First-principles data

At the HSE06 level, GeCl₄ (#215) shows a theoretical smallest direct gap of 5.00 eV.
At the r2SCAN level, CdSiO₃ (#148) shows a magnetic moment per atom of 0.00 Bohr magnetons per atom.
At the r2SCAN level, Y2Ni2Al (Immm) shows a volume of 18.7 A^3/atom.
At the PBE level, Zr11Ga5 (I422) shows a ρ of 6.79 g/cc, an energy relative to competing phases of 82 meV per atom, a cohesion energy of 5.44 eV atom⁻¹ and a DOS at the Fermi level of 1.41 per eV per atom.
According to r2SCAN, SrThN2 (R-3m) has a ρ of 7.89 g/cc and a cohesion energy of 5.86 eV atom⁻¹.
According to r2SCAN, NbCsB₂O₆ (#8) has a clamped-ion permittivity ε∞ computed with the r2SCAN functional of 3.22.
Experimentally, MoAlB (Cmcm) has a density of 6.373 g/cm³. At the r2SCAN level, MoAlB MAB phase (Cmcm) shows a ρ of 6.41 g/cc, an energy relative to competing phases of -44 meV per atom, a cohesion energy of 5.62 eV atom⁻¹ and a DOS at the Fermi level of 0.22 per eV per atom.
According to r2SCAN, Mg₂Ba₂NaSb₂As (#194) has a volume of 31.8 A^3/atom.
According to r2SCAN, ScTlO₂ (#166) has an electronic contribution to the dielectric constant of 8.01.
At the mBJ level, BaKGeP₂ (#69) shows a theoretical minimum direct gap minus fundamental gap with the modified Becke–Johnson potential of 0.03 eV.
According to r²SCAN+rVV10, PtKRb₂Ge₄ (#59) has a ρ of 4.70 g/cc, a cohesion energy of 3.42 eV atom⁻¹ and a DOS at the Fermi level of 0.173 per eV per atom.
According to a learned potential, quasi-harmonic to first order, on a structure that the potential relaxed and DFT didn't, Mg₁₇Ba₂ (#166) has an orientationally averaged coefficient of linear thermal expansion α at 300 K from a machine-learned interatomic potential of 20.2 ×10⁻⁶ K⁻¹, a Grüneisen γ (300 K, ML potential) of 1.30, a thermal pressure coefficient αK_T at 300 K (MLIP) of 1.93 MPa/K, an axial thermal expansivity along a at T = 300 K using a machine-learned force field of 19.1 ×10⁻⁶ K⁻¹, a coefficient of thermal expansion in the b direction at 300 K calculated with a machine learning interatomic potential of 19.1 ×10⁻⁶ K⁻¹ and an axial thermal expansivity (1/c)(dc/dT) at 300 K from an ML potential of 22.5 ×10⁻⁶ K⁻¹.